Computed values

With HSE, we obtain for orthorhombic Li₂Se₂SnTe in Cmc2₁, no. 36 (pressure: 0.5 GPa) a theoretical band gap of 2.31 eV.
Calculations on triclinic BiCd₂P₃PbSn in P1, no. 1 with HSE yield a theoretical band gap of 0.19 eV.
Calculations on L12 Pd₃Ti in Pm3̄m, no. 221 ((111)-plane biaxial strain: -3%, cell clamped out of plane) with HSEsol yield a theoretical band gap of 0.00 eV.
With HSE, we obtain for trigonal CCd₃Hf₉N₂ in P3̄m1, no. 164 (constrained to the Ti₉Cd₃CN₂ lattice) a theoretical band gap of 0.00 eV.
Calculations on trigonal IrO₆Ru₂ in P3̄m1, no. 164 (+1.6% equibiaxial strain in (0001)) with AM05 yield a theoretical band gap of 0.00 eV.
Calculations on tetragonal Cl₅MoORb₂ in I4mm, no. 107 (+1% equibiaxial strain in (110)) with OFR2 yield a theoretical band gap of 1.02 eV.
With vdW-DF-C09, we obtain for rhombohedral PtS₇Sn₃Te in R3m, no. 160 (uniaxial strain ∥ [0001]: +3%, transverse dimensions constant) a theoretical band gap of 0.55 eV.
With HSE, we obtain for trigonal P₂Pb₃Se₆ in P3̄, no. 147 (uniaxial strain ε = -1% along [11̄00]) a theoretical band gap of 1.29 eV.
With vdW-DF-cx, we obtain for tetragonal Ba₄Bi₂S in I4/mmm, no. 139 a theoretical band gap of 0.56 eV.
Calculations on orthorhombic CdFeIn₅ in Ama2, no. 40 with GGA-PBEsol yield a theoretical band gap of 0.00 eV.
With HSE, we obtain for tetragonal Al₂GaMgZn in I4mm, no. 107 a theoretical band gap of 0.00 eV.
With GGA-PBEsol, we obtain for tetragonal MgScSn₆ in P4/mmm, no. 123 a theoretical band gap of 0.00 eV.